Computed values

Q: What does r2SCAN give for a (11-20)-oriented surface of NiCoFe2 (space group R3m) (film thickness 3.7 Å)?
A: The net moment is 2.21 μB/atom.

Task: estimate the PBEsol result for VZr3N4 (space group Pm-3m) (remark: not the ground state).
Answer: net moment 0.22 μB/atom

Q: What does PBEsol+SOC give for Ni2P2O7 (space group C2/m) (remark: not the ground state)?
A: The net moment is 0.36 μB/atom.

Q: What does HSE06 give for AlCu6Co (space group R-3m)?
A: The net moment is 0.25 μB/atom.

Task: estimate the HSE06 result for BiEu2Sb2 (space group Immm).
Answer: net moment 2.75 μB/atom

Task: estimate the r2SCAN+rVV10 result for a freestanding sheet of MnGeS4 (space group C2/m) (2-layer slab).
Answer: net moment 0.49 μB/atom

Q: What does LDA give for a (0001)-oriented surface of NiPd3 (space group P63/mmc) (film thickness 8.8 Å)?
A: The net moment is 0.45 μB/atom.

Task: estimate the TASK result for Pt4Co (space group I4/m).
Answer: net moment 0.76 μB/atom

Q: What does PBEsol give for a (010)-oriented surface of Mn2TaB4 (space group Immm) (film thickness 4.7 Å)?
A: The net moment is 0.54 μB/atom.

Q: What does r2SCAN+rVV10 give for a (001)-oriented surface of TaTiO4 (space group P21/c) (film thickness 10.1 Å)?
A: The net moment is 0.17 μB/atom.

Q: What does r2SCAN give for a (110) film of CrMnIrSi (about 8 Å thick, with Ti for the outermost Cr) (remark: doubtful)?
A: The net moment is 0.49 μB/atom.

Q: What does r2SCAN give for a (11-20)-oriented surface of CuSrO6I (space group P312) (film thickness 5.1 Å)?
A: The net moment is 0.00 μB/atom.

Task: estimate the HSEsol result for a (110)-oriented surface of CrSrBaO4 (space group P21/m) (film thickness 8.0 Å).
Answer: net moment 0.29 μB/atom

Q: What does PBEsol give for a (100)-oriented film of IrHf2Si2 (slab thickness of about 8 Å, indexed in the ordered cell, Ir atoms nearest the surface replaced with Co)?
A: The net moment is 0.05 μB/atom.

Q: What does PBEsol give for a (100)-oriented surface of PdMnSrAs2 (space group I-4m2) (film thickness 6.2 Å)?
A: The net moment is 0.53 μB/atom.

Q: What does HSEsol give for a (111)-oriented surface of Cu3Au-type Ni3Pt (film thickness 6.2 Å)?
A: The net moment is 0.81 μB/atom.

Q: What does PBEsol give for a (0001)-oriented surface of Ni2Fe2Mn (space group R-3m) (film thickness 4.0 Å)?
A: The net moment is 2.25 μB/atom.

Task: estimate the HSE12 result for a (100)-oriented surface of Ni2SmGe2 (space group I4/mmm) (film thickness 4.1 Å).
Answer: net moment 1.22 μB/atom

Q: What does PBEsol give for a (11-20)-oriented surface of Co3Rh2Ru2 (space group R3m) (film thickness 5.2 Å)?
A: The net moment is 0.91 μB/atom.

Q: What does N12 give for PtCo6Rh (space group P4/mmm)?
A: The net moment is 1.30 μB/atom.

Q: What does HSE06 give for the (010) surface of MnCo3Ga2 (space group Cmmm) (5.9 Å film) (remark: doubtful: the cells may be in different spin or electronic states, so their differences needn't come from the stated change)?
A: The net moment is 1.36 μB/atom.

Q: What does PBEsol give for Fe5AgPt3Ni (space group Pmm2)?
A: The net moment is 1.57 μB/atom.

Q: What does r2SCAN give for Ni2CoFe2 (space group R-3m)?
A: The net moment is 1.76 μB/atom.

Task: estimate the HISS result for a (100)-oriented film of Co3W (film thickness ca. 8 Å, {0001} surface in the underlying hexagonal setting, Ir substitution at the outermost Co positions).
Answer: net moment 0.53 μB/atom